{"formula": "clean (0001) facet of Ru", "case": "reaction [C5H14NSi]* + Hf(OiPr)4 → OiPr* + [C5H14NSi]Hf(OiPr)3* (Hf(OiPr)4 = tetraisopropoxohafnium) at a full inhibitor layer of (dimethylamino)trimethylsilane (bound by SiMe3(NMe2) → SiC5H14N* + ½ H2; 1.9 per nm²), surface cell area 1.57 nm², p = 10 Pa", "xc": "transition-state theory on rev-vdW-DF2//r²SCAN+rVV10", "remark": "not checked against measurements; an unconfirmed saddle; with estimated vibrations", "log10[k(250 °C)/s⁻¹] for the adsorbed precursor state reacting": -9.5}
{"formula": "a-HfO2 (6.7 OH/nm²)", "case": "reaction OH* + Hhfac → hfac* + H2O (Hhfac = hexafluoroacetylacetone (enol)), surface cell area 1.19 nm², p = 10 Pa", "xc": "transition-state theory on ωB97M-V//r²SCAN+rVV10", "remark": "r2SCAN+rVV10 missed its lab check on sticking probabilities; one patch of a glass that a learned potential made; other bonds change too", "log10 of the site-normalised net rate (s⁻¹) at 350 °C, parallel reactions not considered": 4.1, "log10 of the site-normalised net rate (s⁻¹) at 450 °C, parallel reactions not considered": 3.9}